transition-state theory on HSE06-D3(BJ)//r2SCAN+rVV10 run on amorphous SiO2 surface with an OH density of 4.1 nm⁻², reaction [C2H3O2]* + Mo(NMe2)4 → NMe2* + [C2H3O2]Mo(NMe2)3 (Mo(NMe2)4 = tetrakis(dimethylamido)molybdenum) at a full inhibitor layer of acetic acid (bound by AcOH + OH* → C2H3O2* + H2O; 3.4 per nm²), supercell area 1.45 nm², p_gas = 10 Pa (remark: not checked against measurements; an unconfirmed saddle; one patch of a glass that a learned potential made; the slab has a lower form; with estimated vibrations) finished: log10 of the net rate per site in s⁻¹, ignoring competing reactions (150 °C) = -6.9, log10 of the net rate per site in s⁻¹, ignoring competing reactions (250 °C) = -6.6, log10 of the net rate per site in s⁻¹, ignoring competing reactions (350 °C) = -6.3